Relaxed structures from a DFT study of Te on Si's site at the triple Shockley stacking fault (5,3) on (0001) in SiC (P63mc); 4H polytype

They can include metastable forms, forms that only their symmetry keeps from distorting, and reference structures, such as a clean host or a free molecule. Many lattices were held, and may come from another functional. Learned potentials proposed many of the starting structures, and made any amorphous part.

A periodic cell with the fault and a point defect at one site (144 C, 143 Si and 1 Te atoms), relaxed in r2SCAN:
288
Lattice="9.2277 -5.3276 0 0 10.6552 0 -1.538 -0.8879 30.1988" pbc="T T T"
Si 4.615 -2.664 0.011
Si 7.691 -2.664 0.011
Si 0.001 0 0.01
Si 3.077 0 0.01
Si 6.153 -0.001 0.011
Si 1.539 2.663 0.01
Si 4.614 2.663 0.011
Si 7.69 2.663 0.01
Si 0.001 5.327 0.01
Si 3.077 5.327 0.011
Si 6.153 5.327 0.011
Si 1.539 7.991 0.011
C 4.615 -2.664 1.901
C 7.691 -2.664 1.901
C 0.001 0 1.901
C 3.077 0 1.901
C 6.153 0 1.901
C 1.539 2.663 1.901
C 4.615 2.663 1.901
C 7.691 2.663 1.901
C 0.001 5.327 1.901
C 3.077 5.327 1.901
C 6.153 5.327 1.901
C 1.539 7.991 1.901
Si 6.153 -3.552 2.527
Si 1.539 -0.888 2.527
Si 4.615 -0.888 2.527
Si 7.691 -0.889 2.527
Si 0.001 1.775 2.527
Si 3.077 1.775 2.527
Si 6.153 1.775 2.527
Si 1.539 4.439 2.527
Si 4.615 4.439 2.527
Si 7.691 4.439 2.527
Si 0.001 7.103 2.527
Si 3.077 7.103 2.527
C 6.153 -3.553 4.411
C 1.539 -0.889 4.411
C 4.615 -0.889 4.411
C 7.691 -0.889 4.411
C 0.001 1.775 4.411
C 3.077 1.775 4.411
C 6.153 1.775 4.411
C 1.539 4.439 4.411
C 4.615 4.439 4.411
C 7.691 4.439 4.411
C 0.001 7.103 4.411
C 3.077 7.103 4.411
Si 7.691 -4.441 5.043
Si 3.077 -1.777 5.044
Si 6.153 -1.777 5.044
Si 1.539 0.887 5.043
Si 4.615 0.887 5.044
Si 7.691 0.887 5.044
Si 0.001 3.551 5.044
Si 3.077 3.551 5.044
Si 6.153 3.551 5.044
Si 1.539 6.215 5.044
Si 4.615 6.215 5.044
Si 0.001 8.879 5.043
C 7.69 -4.441 6.934
C 3.076 -1.777 6.935
C 6.152 -1.777 6.934
C 1.538 0.886 6.934
C 4.614 0.887 6.934
C 7.69 0.887 6.934
C 0 3.55 6.935
C 3.076 3.55 6.934
C 6.152 3.55 6.935
C 1.538 6.214 6.934
C 4.614 6.214 6.934
C 0 8.878 6.934
Si 6.153 -3.553 7.559
Si 1.537 -0.889 7.56
Si 4.614 -0.889 7.56
Si 7.69 -0.889 7.56
Si 0 1.774 7.56
Si 3.076 1.774 7.559
Si 6.152 1.774 7.56
Si 1.538 4.439 7.56
Si 4.614 4.438 7.56
Si 7.691 4.439 7.56
Si 0 7.103 7.559
Si 3.076 7.102 7.56
C 6.154 -3.554 9.443
C 1.537 -0.889 9.446
C 4.615 -0.89 9.445
C 7.69 -0.889 9.445
C 0 1.773 9.446
C 3.074 1.774 9.444
C 6.151 1.774 9.445
C 1.538 4.439 9.445
C 4.613 4.438 9.445
C 7.691 4.439 9.446
C 0 7.104 9.443
C 3.077 7.102 9.445
Si 4.616 -2.666 10.07
Si 7.691 -2.665 10.072
Si 0 -0.001 10.077
Si 3.076 -0.002 10.072
Si 6.152 -0.001 10.074
Si 1.537 2.663 10.072
Si 4.612 2.661 10.07
Si 7.689 2.664 10.072
Si 0 5.329 10.07
Si 3.076 5.326 10.074
Si 6.152 5.325 10.072
Si 1.539 7.991 10.072
C 4.621 -2.669 11.954
C 7.693 -2.663 11.958
C 0 -0.001 11.969
C 3.076 -0.004 11.958
C 6.152 -0.001 11.961
C 1.535 2.664 11.958
C 4.608 2.659 11.955
C 7.687 2.664 11.958
C 0 5.334 11.954
C 3.076 5.327 11.961
C 6.152 5.323 11.957
C 1.541 7.992 11.958
Si 7.684 -4.437 12.587
Si 3.085 -1.782 12.577
Si 6.155 -1.779 12.586
Si 1.544 0.89 12.587
Si 4.611 0.885 12.585
Si 7.691 0.891 12.585
Si 3.073 3.548 12.585
Si 6.144 3.546 12.577
Si 0 3.56 12.577
Si 1.538 6.218 12.586
Si 4.618 6.213 12.585
Si 0 8.872 12.587
C 7.678 -4.433 14.48
C 3.092 -1.786 14.457
C 6.157 -1.776 14.474
C 1.551 0.894 14.48
C 4.612 0.883 14.474
C 7.688 0.891 14.474
C 6.137 3.542 14.457
C 0 3.569 14.457
C 3.072 3.551 14.474
C 1.541 6.219 14.474
C 4.617 6.21 14.474
C 0.001 8.864 14.48
Si 6.148 -3.55 15.096
Si 1.55 -0.895 15.076
Si 4.623 -0.892 15.094
Si 7.689 -0.88 15.095
Si 0 1.788 15.076
Si 3.081 1.778 15.097
Si 6.145 1.77 15.094
Si 1.54 4.448 15.094
Si 4.606 4.436 15.094
Si 7.679 4.432 15.075
Si 0.001 7.097 15.096
Si 3.083 7.097 15.094
C 6.161 -3.557 16.996
C 1.786 -1.033 16.978
C 4.654 -0.9 16.985
C 7.681 -0.849 16.985
C 6.123 1.748 16.984
C 3.067 1.769 16.997
C -0.001 2.062 16.978
C 7.444 4.297 16.977
C 4.576 4.427 16.984
C 1.548 4.478 16.985
C 0.001 7.113 16.996
C 3.106 7.074 16.985
Te 0.001 0 17.275
Si 4.617 -2.667 17.621
Si 7.652 -2.59 17.643
Si 3.16 -0.006 17.643
Si 6.153 0 17.614
Si 7.645 2.594 17.643
Si 1.575 2.738 17.643
Si 4.611 2.661 17.621
Si 0 5.33 17.621
Si 3.077 5.327 17.614
Si 6.069 5.322 17.643
Si 1.584 7.92 17.643
C 4.612 -2.663 19.518
C 7.681 -2.656 19.525
C 0.001 0 19.532
C 3.088 0.003 19.524
C 6.152 0 19.515
C 1.548 2.671 19.525
C 4.617 2.665 19.518
C 7.688 2.651 19.524
C 0.001 5.324 19.518
C 3.077 5.327 19.515
C 6.141 5.331 19.524
C 1.541 7.979 19.525
Si 6.146 -3.549 20.15
Si 1.55 -0.895 20.135
Si 4.621 -0.89 20.149
Si 7.688 -0.882 20.149
Si 0 1.789 20.135
Si 3.082 1.779 20.15
Si 6.148 1.771 20.149
Si 1.54 4.446 20.149
Si 4.608 4.437 20.149
Si 7.679 4.432 20.134
Si 0 7.096 20.15
Si 3.081 7.098 20.149
C 6.15 -3.552 22.034
C 1.538 -0.889 22.024
C 4.616 -0.889 22.034
C 7.689 -0.886 22.034
C 0 1.776 22.024
C 3.077 1.776 22.034
C 6.15 1.774 22.034
C 1.538 4.441 22.034
C 4.612 4.438 22.034
C 7.689 4.439 22.024
C 0 7.102 22.034
C 3.077 7.101 22.034
Si 7.69 -4.44 22.654
Si 3.077 -1.777 22.657
Si 6.153 -1.776 22.662
Si 1.538 0.887 22.654
Si 4.614 0.887 22.661
Si 7.689 0.888 22.662
Si 0 3.553 22.657
Si 3.075 3.551 22.662
Si 6.15 3.55 22.657
Si 1.538 6.216 22.662
Si 4.614 6.214 22.662
Si 0 8.879 22.654
C 7.69 -4.44 24.54
C 3.075 -1.776 24.543
C 6.152 -1.776 24.546
C 1.537 0.887 24.54
C 4.614 0.888 24.545
C 7.69 0.888 24.546
C 0 3.551 24.543
C 3.076 3.552 24.546
C 6.152 3.552 24.543
C 1.538 6.215 24.546
C 4.614 6.215 24.545
C 0 8.88 24.54
Si 4.614 -2.664 25.176
Si 7.69 -2.665 25.175
Si 0 0 25.174
Si 3.075 0 25.175
Si 6.152 0 25.177
Si 1.538 2.663 25.175
Si 4.614 2.664 25.176
Si 7.69 2.664 25.175
Si 0 5.327 25.176
Si 3.076 5.327 25.177
Si 6.153 5.327 25.175
Si 1.538 7.992 25.175
C 4.614 -2.664 27.067
C 7.69 -2.664 27.066
C 0 0 27.065
C 3.076 0 27.066
C 6.152 0 27.068
C 1.538 2.663 27.066
C 4.615 2.664 27.067
C 7.69 2.664 27.066
C 0 5.327 27.067
C 3.076 5.327 27.068
C 6.153 5.328 27.066
C 1.538 7.992 27.066
Si 7.69 -4.44 27.692
Si 3.076 -1.776 27.692
Si 6.152 -1.776 27.692
Si 1.538 0.888 27.692
Si 4.614 0.888 27.692
Si 7.69 0.888 27.692
Si 0.001 3.551 27.692
Si 3.076 3.551 27.692
Si 6.153 3.552 27.692
Si 1.538 6.215 27.692
Si 4.615 6.215 27.692
Si 0 8.879 27.692
C 7.691 -4.44 29.576
C 3.076 -1.776 29.577
C 6.153 -1.776 29.577
C 1.539 0.887 29.576
C 4.614 0.887 29.577
C 7.69 0.888 29.577
C 0.001 3.551 29.577
C 3.076 3.551 29.577
C 6.153 3.551 29.577
C 1.539 6.215 29.577
C 4.615 6.215 29.577
C 0.001 8.879 29.576

A periodic cell with the fault and a point defect at one site (144 C, 143 Si and 1 Te atoms), relaxed in r2SCAN:
288
Lattice="9.2277 -5.3276 0 0 10.6552 0 -1.538 -0.8879 30.1988" pbc="T T T"
Si 7.686 -2.667 0.014
Si 3.073 -0.003 0.014
Si 6.149 -0.003 0.015
Si 9.224 -0.003 0.015
Si 1.535 2.661 0.014
Si 4.611 2.661 0.015
Si 7.686 2.661 0.015
Si 3.072 5.325 0.015
Si 6.148 5.325 0.015
Si 9.224 5.325 0.014
Si 1.535 7.988 0.014
Si 4.61 7.989 0.015
C 4.614 -2.664 1.904
C 7.69 -2.665 1.903
C 0 -0.001 1.903
C 3.076 -0.001 1.903
C 6.152 -0.001 1.904
C 1.538 2.663 1.903
C 4.614 2.663 1.903
C 7.69 2.663 1.903
C 0 5.327 1.903
C 3.076 5.327 1.904
C 6.152 5.327 1.903
C 1.538 7.99 1.903
Si 6.152 -3.552 2.527
Si 1.539 -0.888 2.527
Si 4.614 -0.888 2.527
Si 7.691 -0.889 2.527
Si 0.001 1.775 2.527
Si 3.077 1.775 2.527
Si 6.152 1.775 2.527
Si 1.539 4.439 2.527
Si 4.615 4.439 2.527
Si 7.69 4.439 2.527
Si 0.001 7.103 2.527
Si 3.077 7.103 2.527
C 6.155 -3.551 4.41
C 1.542 -0.887 4.409
C 4.617 -0.887 4.41
C 7.693 -0.887 4.41
C 0.004 1.777 4.409
C 3.08 1.777 4.41
C 6.155 1.777 4.41
C 1.542 4.44 4.41
C 4.618 4.441 4.41
C 7.693 4.44 4.409
C 0.004 7.104 4.41
C 3.08 7.104 4.41
Si 7.694 -4.439 5.04
Si 3.08 -1.775 5.041
Si 6.156 -1.775 5.04
Si 1.542 0.889 5.04
Si 4.618 0.889 5.041
Si 7.694 0.889 5.041
Si 0.004 3.553 5.041
Si 3.08 3.553 5.041
Si 6.156 3.553 5.041
Si 1.542 6.217 5.04
Si 4.618 6.216 5.041
Si 0.004 8.881 5.04
C 7.697 -4.437 6.928
C 3.082 -1.773 6.93
C 6.158 -1.773 6.929
C 1.545 0.891 6.929
C 4.62 0.89 6.929
C 7.695 0.891 6.929
C 0.006 3.555 6.929
C 3.082 3.555 6.929
C 6.158 3.554 6.93
C 1.544 6.218 6.929
C 4.62 6.218 6.929
C 0.006 8.883 6.928
Si 6.16 -3.55 7.551
Si 1.545 -0.885 7.553
Si 4.621 -0.885 7.554
Si 7.696 -0.885 7.553
Si 0.007 1.779 7.553
Si 3.083 1.779 7.553
Si 6.158 1.779 7.554
Si 1.545 4.443 7.554
Si 4.62 4.442 7.554
Si 7.696 4.443 7.553
Si 0.007 7.108 7.551
Si 3.083 7.106 7.553
C 6.164 -3.55 9.432
C 1.548 -0.883 9.436
C 4.623 -0.885 9.438
C 7.698 -0.883 9.437
C 0.01 1.781 9.436
C 3.086 1.781 9.437
C 6.159 1.78 9.438
C 1.546 4.445 9.438
C 4.621 4.443 9.439
C 7.698 4.444 9.436
C 0.009 7.112 9.432
C 3.086 7.107 9.436
Si 4.628 -2.663 10.058
Si 7.7 -2.659 10.061
Si 0.01 0.005 10.061
Si 3.086 0.006 10.062
Si 6.161 0.004 10.066
Si 1.548 2.668 10.062
Si 4.623 2.668 10.067
Si 7.698 2.668 10.061
Si 0.008 5.338 10.058
Si 3.085 5.332 10.066
Si 6.16 5.331 10.061
Si 1.548 7.996 10.061
C 4.637 -2.666 11.938
C 7.705 -2.656 11.945
C 0.011 0.005 11.946
C 3.089 0.006 11.947
C 1.551 2.671 11.947
C 7.698 2.669 11.946
C 0.01 5.347 11.938
C 6.162 5.331 11.946
C 1.553 7.999 11.945
C 6.163 0.005 11.953
C 4.625 2.669 11.955
C 3.087 5.334 11.953
Si 7.697 -4.436 12.565
Si 3.106 -1.775 12.554
Si 6.167 -1.772 12.576
Si 1.55 0.894 12.568
Si 4.626 0.892 12.58
Si 7.7 0.897 12.576
Si 0.016 3.576 12.554
Si 3.086 3.559 12.58
Si 6.164 3.558 12.578
Si 1.549 6.225 12.576
Si 4.627 6.218 12.576
Si 0.007 8.883 12.565
C 7.694 -4.433 14.45
C 3.124 -1.783 14.425
C 0.019 3.595 14.425
C 0.009 8.878 14.45
C 6.172 -1.772 14.466
C 1.541 0.889 14.466
C 4.626 0.893 14.469
C 7.699 0.9 14.466
C 3.088 3.558 14.469
C 6.167 3.56 14.47
C 1.552 6.229 14.466
C 4.63 6.216 14.466
Si 1.576 -0.928 15.009
Si -0.015 1.828 15.009
Si 6.164 -3.545 15.094
Si 4.635 -0.884 15.088
Si 7.702 -0.874 15.09
Si 3.088 1.782 15.089
Si 6.161 1.785 15.097
Si 4.628 4.441 15.097
Si 1.553 4.455 15.088
Si 7.711 4.451 15.077
Si 0.013 7.11 15.094
Si 3.095 7.106 15.09
C 1.717 -1.089 16.836
C -0.084 2.03 16.836
C 6.147 -3.55 16.989
C 4.638 -0.886 16.984
C 7.677 -0.839 16.986
C 3.078 1.776 16.97
C 6.157 1.792 16.989
C 4.632 4.434 16.989
C 7.689 4.438 16.979
C 1.553 4.458 16.984
C 0.001 7.097 16.989
C 3.113 7.066 16.986
Si 4.617 -2.665 17.619
Si 7.632 -2.594 17.601
Si 3.089 -0.004 17.612
Si 6.151 0.024 17.618
Si 1.542 2.676 17.612
Si 4.616 2.664 17.61
Si 7.699 2.662 17.63
Si 0.002 5.329 17.619
Si 3.097 5.313 17.618
Si 6.155 5.335 17.63
Si 1.571 7.905 17.601
Te 0.287 0.165 17.712
C 4.607 -2.672 19.517
C 7.679 -2.667 19.51
C 3.057 -0.022 19.516
C 6.139 -0.004 19.518
C 1.511 2.657 19.517
C 4.598 2.654 19.511
C 7.677 2.657 19.529
C -0.01 5.324 19.517
C 3.067 5.317 19.518
C 6.14 5.319 19.529
C 1.531 7.982 19.51
C -0.058 -0.034 19.775
Si 6.141 -3.558 20.147
Si 4.605 -0.9 20.146
Si 7.679 -0.888 20.144
Si 3.056 1.763 20.135
Si 6.133 1.765 20.146
Si 1.524 4.436 20.146
Si 4.596 4.427 20.146
Si -0.01 7.096 20.147
Si 3.071 7.092 20.144
Si 1.551 -0.924 20.215
Si -0.023 1.803 20.215
Si 7.624 4.401 20.218
C 6.141 -3.561 22.036
C 4.602 -0.9 22.037
C 7.677 -0.894 22.035
C 3.059 1.765 22.029
C 6.134 1.766 22.037
C 1.523 4.434 22.037
C 4.597 4.427 22.037
C -0.012 7.097 22.036
C 3.065 7.094 22.035
C 1.534 -0.907 22.078
C -0.018 1.781 22.078
C 7.652 4.417 22.089
Si 7.668 -4.45 22.684
Si 3.075 -1.793 22.681
Si 6.141 -1.784 22.664
Si 1.528 0.881 22.678
Si 4.598 0.877 22.662
Si 7.675 0.882 22.663
Si 3.059 3.542 22.662
Si 6.121 3.533 22.69
Si -0.014 3.557 22.682
Si 1.527 6.209 22.664
Si 4.602 6.204 22.663
Si -0.019 8.864 22.684
C 4.6 0.879 24.55
C 7.678 0.882 24.55
C 3.062 3.543 24.55
C 4.603 6.207 24.55
C 7.676 -4.447 24.563
C 3.07 -1.787 24.561
C 6.142 -1.784 24.551
C 1.527 0.881 24.559
C 6.13 3.538 24.568
C -0.012 3.55 24.561
C 1.527 6.209 24.551
C -0.013 8.869 24.563
Si 4.607 -2.674 25.187
Si 7.678 -2.669 25.188
Si -0.012 -0.008 25.189
Si 3.067 -0.009 25.187
Si 6.14 -0.007 25.181
Si 1.526 2.659 25.187
Si 4.597 2.653 25.19
Si 7.675 2.655 25.189
Si -0.011 5.325 25.187
Si 3.065 5.319 25.181
Si 6.138 5.318 25.189
Si 1.529 7.983 25.188
C 4.608 -2.671 27.076
C 7.682 -2.669 27.077
C -0.008 -0.006 27.077
C 3.068 -0.007 27.076
C 6.143 -0.005 27.073
C 1.529 2.659 27.076
C 4.602 2.656 27.078
C 7.681 2.657 27.077
C -0.008 5.324 27.076
C 3.068 5.321 27.073
C 6.143 5.321 27.078
C 1.531 7.985 27.077
Si 7.682 -4.445 27.7
Si 3.069 -1.782 27.699
Si 6.144 -1.781 27.699
Si 1.53 0.883 27.7
Si 4.606 0.881 27.7
Si 7.681 0.882 27.7
Si -0.008 3.548 27.699
Si 3.067 3.546 27.7
Si 6.142 3.545 27.7
Si 1.531 6.21 27.699
Si 4.606 6.209 27.7
Si -0.008 8.873 27.7
C 7.686 -4.443 29.583
C 3.072 -1.779 29.582
C 6.148 -1.779 29.582
C 1.534 0.885 29.582
C 4.61 0.884 29.583
C 7.685 0.884 29.582
C -0.004 3.549 29.582
C 3.071 3.549 29.583
C 6.147 3.548 29.583
C 1.534 6.212 29.582
C 4.609 6.212 29.582
C -0.004 8.876 29.583

A periodic cell with the fault and a point defect at one site (144 C, 143 Si and 1 Te atoms), relaxed in r2SCAN:
288
Lattice="9.2277 -5.3276 0 0 10.6552 0 -1.538 -0.8879 30.1988" pbc="T T T"
Si 4.616 -2.666 0.014
Si 7.691 -2.666 0.014
Si 0.002 -0.002 0.014
Si 3.078 -0.002 0.014
Si 6.154 -0.002 0.014
Si 1.54 2.662 0.014
Si 4.616 2.662 0.014
Si 7.691 2.662 0.013
Si 0.002 5.326 0.014
Si 3.078 5.326 0.014
Si 6.153 5.326 0.014
Si 1.54 7.989 0.014
C 4.618 -2.665 1.901
C 7.694 -2.664 1.902
C 0.004 -0.001 1.901
C 3.08 -0.001 1.901
C 6.156 -0.001 1.902
C 1.542 2.663 1.901
C 4.618 2.663 1.902
C 7.694 2.663 1.901
C 0.004 5.327 1.901
C 3.08 5.327 1.902
C 6.156 5.327 1.901
C 1.542 7.991 1.901
Si 6.156 -3.552 2.528
Si 1.542 -0.889 2.528
Si 4.618 -0.889 2.528
Si 7.694 -0.888 2.528
Si 0.004 1.775 2.528
Si 3.08 1.775 2.528
Si 6.156 1.775 2.529
Si 1.542 4.439 2.528
Si 4.618 4.439 2.528
Si 7.694 4.439 2.528
Si 0.004 7.103 2.528
Si 3.08 7.103 2.529
C 6.157 -3.552 4.41
C 1.544 -0.888 4.41
C 4.62 -0.888 4.41
C 7.695 -0.888 4.41
C 0.006 1.776 4.41
C 3.082 1.776 4.41
C 6.158 1.776 4.41
C 1.544 4.44 4.41
C 4.62 4.44 4.41
C 7.695 4.44 4.41
C 0.006 7.104 4.41
C 3.082 7.104 4.41
Si 7.696 -4.44 5.043
Si 3.082 -1.776 5.044
Si 6.158 -1.776 5.044
Si 1.544 0.888 5.043
Si 4.62 0.888 5.044
Si 7.696 0.888 5.044
Si 0.006 3.552 5.044
Si 3.082 3.552 5.044
Si 6.158 3.552 5.044
Si 1.544 6.216 5.044
Si 4.62 6.216 5.044
Si 0.006 8.88 5.043
C 7.697 -4.439 6.931
C 3.083 -1.775 6.932
C 6.159 -1.775 6.931
C 1.545 0.889 6.931
C 4.621 0.889 6.932
C 7.697 0.889 6.932
C 0.007 3.553 6.932
C 3.083 3.553 6.932
C 6.159 3.553 6.932
C 1.545 6.217 6.931
C 4.621 6.217 6.932
C 0.007 8.881 6.931
Si 6.159 -3.551 7.557
Si 1.545 -0.886 7.558
Si 4.621 -0.887 7.558
Si 7.697 -0.886 7.559
Si 0.007 1.777 7.558
Si 3.083 1.777 7.557
Si 6.159 1.777 7.559
Si 1.545 4.441 7.558
Si 4.621 4.441 7.559
Si 7.697 4.441 7.558
Si 0.007 7.106 7.557
Si 3.083 7.105 7.559
C 6.16 -3.551 9.44
C 1.545 -0.886 9.441
C 4.622 -0.887 9.441
C 7.697 -0.886 9.442
C 0.007 1.777 9.441
C 3.082 1.777 9.44
C 6.158 1.777 9.442
C 1.545 4.442 9.441
C 4.62 4.441 9.442
C 7.697 4.441 9.441
C 0.007 7.107 9.44
C 3.083 7.105 9.442
Si 4.623 -2.663 10.066
Si 7.697 -2.662 10.066
Si 0.007 0.002 10.067
Si 3.084 0.001 10.066
Si 6.159 0.001 10.07
Si 1.545 2.666 10.066
Si 4.619 2.664 10.067
Si 7.696 2.666 10.067
Si 0.007 5.332 10.066
Si 3.082 5.329 10.07
Si 6.159 5.329 10.067
Si 1.545 7.993 10.067
C 4.626 -2.666 11.951
C 7.697 -2.662 11.954
C 0.006 0.001 11.955
C 3.083 -0.001 11.952
C 6.158 0.001 11.957
C 1.543 2.667 11.952
C 4.615 2.662 11.952
C 7.694 2.666 11.955
C 0.006 5.335 11.951
C 3.082 5.329 11.957
C 6.158 5.327 11.955
C 1.545 7.993 11.954
Si 7.693 -4.438 12.57
Si 3.089 -1.78 12.564
Si 6.16 -1.776 12.577
Si 1.546 0.89 12.567
Si 4.618 0.887 12.577
Si 7.695 0.89 12.578
Si 6.149 3.548 12.567
Si 0.005 3.562 12.564
Si 3.079 3.552 12.577
Si 1.544 6.218 12.577
Si 4.62 6.215 12.578
Si 0.006 8.878 12.569
C 7.692 -4.44 14.473
C 3.096 -1.786 14.453
C 6.159 -1.778 14.47
C 1.544 0.889 14.468
C 4.614 0.883 14.469
C 7.691 0.892 14.47
C 6.136 3.54 14.456
C 0.003 3.571 14.453
C 3.074 3.551 14.469
C 1.541 6.22 14.47
C 4.619 6.212 14.47
C 0.003 8.878 14.473
Si 1.564 -0.899 15.021
Si 0.005 1.8 15.02
Si 7.667 4.424 15.025
Si 6.15 -3.551 15.086
Si 4.624 -0.891 15.084
Si 7.689 -0.881 15.082
Si 3.083 1.777 15.085
Si 6.148 1.767 15.084
Si 1.543 4.447 15.084
Si 4.605 4.437 15.084
Si 0.001 7.099 15.087
Si 3.083 7.097 15.082
C 1.687 -0.964 16.929
C 0.01 1.941 16.929
C 7.527 4.344 16.937
C 6.156 -3.558 16.989
C 4.633 -0.9 16.982
C 7.689 -0.871 16.981
C 3.073 1.773 16.987
C 6.131 1.755 16.982
C 4.587 4.43 16.982
C 1.538 4.46 16.982
C -0.002 7.108 16.99
C 3.091 7.091 16.981
Si 4.612 -2.668 17.616
Si 7.648 -2.616 17.623
Te -0.011 -0.008 17.578
Si 3.142 0.009 17.623
Si 6.15 -0.007 17.611
Si 7.656 2.592 17.626
Si 1.58 2.715 17.623
Si 4.61 2.66 17.615
Si -0.003 5.326 17.616
Si 3.07 5.326 17.611
Si 6.075 5.332 17.626
Si 1.56 7.929 17.624
C 4.603 -2.673 19.515
C 7.678 -2.67 19.515
C 3.065 -0.009 19.516
C 6.14 -0.009 19.513
C 1.526 2.657 19.516
C 4.6 2.655 19.515
C 7.674 2.652 19.518
C -0.012 5.321 19.515
C 3.063 5.32 19.513
C 6.135 5.318 19.518
C 1.528 7.983 19.516
C -0.018 -0.011 19.652
Si 6.138 -3.557 20.149
Si 4.611 -0.9 20.147
Si 7.678 -0.887 20.147
Si 3.068 1.77 20.149
Si 6.132 1.762 20.148
Si 1.527 4.441 20.147
Si 4.593 4.428 20.148
Si -0.011 7.092 20.149
Si 3.072 7.091 20.147
Si 1.569 -0.921 20.184
Si -0.012 1.818 20.184
Si 7.632 4.405 20.186
C 6.145 -3.557 22.032
C 1.535 -0.896 22.05
C 4.607 -0.895 22.032
C 7.683 -0.892 22.033
C -0.007 1.776 22.05
C 3.068 1.77 22.032
C 6.143 1.769 22.033
C 1.53 4.435 22.032
C 4.605 4.433 22.033
C -0.007 7.099 22.032
C 3.07 7.098 22.033
C 7.676 4.431 22.05
Si 7.677 -4.443 22.67
Si 3.078 -1.786 22.672
Si 6.146 -1.781 22.663
Si 1.536 0.886 22.672
Si 4.606 0.881 22.663
Si 7.682 0.883 22.664
Si 3.067 3.547 22.663
Si 6.135 3.541 22.673
Si -0.007 3.556 22.672
Si 1.532 6.211 22.663
Si 4.607 6.209 22.664
Si -0.008 8.868 22.67
C 7.685 -4.444 24.549
C 6.148 -1.78 24.546
C 1.534 0.884 24.55
C 4.609 0.883 24.546
C 7.685 0.884 24.546
C 3.07 3.547 24.546
C 1.533 6.212 24.546
C 4.609 6.211 24.546
C -0.005 8.875 24.549
C 3.073 -1.782 24.55
C -0.005 3.55 24.551
C 6.144 3.546 24.551
Si 4.611 -2.669 25.182
Si 7.686 -2.667 25.183
Si -0.004 -0.004 25.183
Si 3.073 -0.005 25.182
Si 6.148 -0.004 25.181
Si 1.534 2.661 25.182
Si 4.608 2.658 25.183
Si 7.685 2.659 25.182
Si -0.004 5.326 25.182
Si 3.072 5.324 25.181
Si 6.146 5.323 25.182
Si 1.535 7.987 25.183
C 4.614 -2.667 27.07
C 7.689 -2.667 27.07
C -0.001 -0.003 27.07
C 3.075 -0.003 27.07
C 6.151 -0.003 27.069
C 1.537 2.661 27.07
C 4.612 2.66 27.07
C 7.689 2.661 27.07
C -0.001 5.325 27.07
C 3.075 5.325 27.069
C 6.151 5.324 27.07
C 1.537 7.988 27.07
Si 7.689 -4.443 27.697
Si 3.076 -1.779 27.697
Si 6.151 -1.779 27.697
Si 1.538 0.885 27.697
Si 4.613 0.885 27.697
Si 7.689 0.885 27.697
Si -0.001 3.549 27.697
Si 3.075 3.549 27.697
Si 6.151 3.549 27.697
Si 1.537 6.213 27.697
Si 4.613 6.212 27.697
Si -0.001 8.876 27.697
C 7.691 -4.442 29.578
C 3.077 -1.778 29.578
C 6.153 -1.778 29.578
C 1.539 0.886 29.578
C 4.615 0.886 29.578
C 7.691 0.886 29.578
C 0.001 3.55 29.579
C 3.077 3.55 29.578
C 6.153 3.55 29.578
C 1.539 6.213 29.579
C 4.615 6.213 29.579
C 0.001 8.877 29.578
